Computed values

r2SCAN run on amorphous indium gallium oxide with an atomic In:Ga ratio of 3:1, O atom (bonded to 2 In and 1 Ga; to 3 In and 1 Ga without the defect; 2.74 Å from the defect) at interstitial H (charge -1; as a hydroxyl; nearest metals Ga at 2.4 Å, Ga at 2.5 Å, In at 2.7 Å, Ga at 2.8 Å and In at 3.0 Å) (remark: not checked against measurements; a learned potential made the glass; it may ionize in a larger cell; metals trap two of the electrons, and in HSE06 such forms are almost never as stable as charge +1; includes a lasting rearrangement of the glass; without the cell's charged background, about 0.2 eV higher per unit of positive charge; with the core hole its sign may differ) finished: initial-state O 1s core-level binding energy shift relative to the O average in the defect-free film = 0.08 eV, initial-state O 1s core-level binding energy shift relative to the same atom in the defect-free structure = -0.33 eV
r2SCAN run on Ga2O3 with an amorphous structure, O atom (bonded to 3 Ga; 3.70 Å from the defect) at an O vacancy (charge +2; the missing O was bonded to 3 Ga; nearest metals Ga at 2.2 Å, Ga at 2.4 Å, Ga at 2.7 Å, Ga at 3.4 Å and Ga at 3.5 Å) (remark: such values missed their lab check; a learned potential made the glass) finished: ¹⁷O quadrupole coupling C_Q (eQV_zz/h) = 6.76 MHz, electric field gradient asymmetry parameter = 0.27
ωB97X-D3(BJ) run on gaseous Sn(O)Me⁻, singlet, anion of: methyloxotin finished: Hirshfeld atomic charge of Sn = 0.00 e, Hirshfeld atomic charge of O = -0.66 e, Hirshfeld charge of the methyl ligand = -0.34 e
binary-encounter-Bethe (BEB) theory on Hartree-Fock orbitals with an ωB97M-V threshold run on gaseous Sc(SH), name: (sulfanyl)scandium (remark: not checked against measurements; Hartree-Fock's electronic state may differ from DFT's; a ground state's spin is unsure; spin-contaminated) finished: maximum total electron ionization cross section σ_max = 9.20 Å², peak position of the electron-impact ionization cross section = 52 eV
transition-state theory on optB88-vdW//r2SCAN+rVV10 run on a-HfO2 with a surface OH coverage of 6.7 per nm², reaction O-H* + HfCp(NMe2)3 → O-Hf(C5H5)(NMe2)2* + HNMe2 (HfCp(NMe2)3 = (cyclopentadienyl)tris(dimethylamido)hafnium) at a full inhibitor layer of pyrrole (bound by pyrrole + OH* → C4H4N* + H2O; 3.3 per nm²), less one molecule per cell,, 1.19 nm² cell, gas at 10 Pa (remark: not checked against measurements; a spectator ligand has slipped on or left its metal; an unconfirmed saddle; one patch of a glass that a learned potential made; the separated products may be too high; with estimated vibrations) finished: base-10 logarithm of the per-site net rate in s⁻¹ at 150 °C, assuming no competing reactions = -7.7, base-10 logarithm of the per-site net rate in s⁻¹ at 250 °C, assuming no competing reactions = -4.7, base-10 logarithm of the per-site net rate in s⁻¹ at 350 °C, assuming no competing reactions = -4.6
r2SCAN run on F_O in a-InGaZnO4 (cooling rate 270 K/ps), at an O site originally bonded to Ga at 1.83 Å, Zn at 2.02 Å, In at 2.14 Å, In at 2.21 Å, Fermi level at the conduction band minimum, against ½F2 and ½O2 (remark: a learned potential made the glass; not checked against measurements; one site in one model; in a larger cell the conduction band may take its electrons; includes a lasting rearrangement of the glass) finished: energy required to form the defect in charge state -1 = 1.17 eV
r2SCAN run on single interstitial La atom in a-Ru50Ta50, relaxed from the largest voids, mean over sites (remark: a learned potential made the glass) finished: Bader charge of La at rest = 1.01 e, Bader volume of La at its equilibrium site = 18.9 Å3, m_La at the local minimum = 0.0 μ_B, d_NN of La at its relaxed site = 2.66 Å
ωB97M-V//ωB97X-D3(BJ) run on gas-phase dissociation hfac⁻ → CF3CCHC(O)CF3 + O⁻, parent molecule: the neutral radical of the hexafluoroacetylacetonato ligand (remark: not checked against measurements) finished: ΔE_diss(0 K) = 7.97 eV
r2SCAN run on amorphous mixed oxide of indium, gallium and zinc in the atomic proportions 1:2:1, O atom (bonded to 1 In, 2 Ga and 1 Zn; 2.60 Å from the defect) at interstitial H (charge -1; as H on metal; nearest metals Zn at 1.7 Å, Ga at 1.9 Å, Ga at 2.5 Å, Ga at 2.8 Å and Zn at 3.1 Å) (remark: such values missed their lab check; a learned potential made the glass; usually not the lowest form at this charge; includes a lasting rearrangement of the glass) finished: ¹⁷O quadrupole coupling C_Q (eQV_zz/h) = 1.30 MHz, electric field gradient asymmetry parameter = 0.86
CCSD(T)//ωB97X-D3(BJ) run on RuCl⁺ + NH2 + 2e⁻ channel in electron ionization of gas-phase RuCl(NH2) (remark: not checked against measurements) finished: minimum energy thermochemically required for the reaction at 0 K = 11.31 eV
rev-vdW-DF2 run on Zr on Mo's site beside an adatom of H in free-standing monolayer 2H-MoS2 (remark: the same atoms are lower as another defect; not checked against measurements) finished: binding energy of the complex (neutral pair from neutral constituents, positive = bound) = 1.43 eV
transition-state theory on rev-vdW-DF2//r2SCAN+rVV10 run on amorphous Si3N4 with 4.3 NH2 and 4.3 NH per 100 Å² of surface, reaction [C2H3O2]* + HfCl4 → Cl* + [C2H3O2]HfCl3 at a full inhibitor layer of acetic acid (bound by AcOH + NH2* → C2H3O2* + NH3; 4.3 per nm²), less one molecule per cell,, 1.16 nm² cell, gas at 10 Pa (remark: not checked against measurements; its edge-sharing tetrahedra may be unusually reactive; one patch of a glass that a learned potential made; the slab has a lower form; with estimated vibrations) finished: base-10 logarithm of the per-site net rate in s⁻¹ at 150 °C, assuming no competing reactions = -13.7, base-10 logarithm of the per-site net rate in s⁻¹ at 250 °C, assuming no competing reactions = -8.6, base-10 logarithm of the per-site net rate in s⁻¹ at 350 °C, assuming no competing reactions = -5.2
r2SCAN-D4//ωB97X-D3(BJ) run on gas-phase bond fission of RuOF yielding RuO + F (remark: not checked against measurements; a ground state's spin is unsure) finished: dissociation energy at 0 K = 4.50 eV
ωB97M-V//ωB97X-D3(BJ) run on gaseous BCl2(NCO), name: dichloro(isocyanato)borane finished: √⟨r²⟩ of the excess-electron orbital at the anion's equilibrium structure = 2.0 Å
r2SCAN on r2SCAN+rVV10 geometries run on hydroxylated α-Al2O3(0001), with 15.3 bridging OH per nm², C atom (bonded to 2 O and C) of intact adsorbed CF3COOH, coverage 0.73 per nm² (remark: partly dissociated, with a bond stretched by over 18%; less sure, as electrons probably drifted into a level that the hole pulls down) finished: C Bader charge (core-hole state, incl. hole charge) = 0.58 e, screening electrons gained by the adsorbate with the core hole (Bader count, which overstates charge transfer) = 0.19
TASK run on C dangling bond (backed by three C, a C on a Si site of the top layer) with P in place of the C near the interface of SiO2 on the polar faces of 4H-SiC (model 4), 1.1 Å into the 4H-SiC from interface 1, the Si face, (0001), of 4H-SiC against SiO2 (remark: one site in one model; one charge is only metastable; the same calculation in HSE06 missed its lab check) finished: Fermi level above the 4H-SiC VBM at which charge states +2 and +1 have equal formation energy = -0.44 eV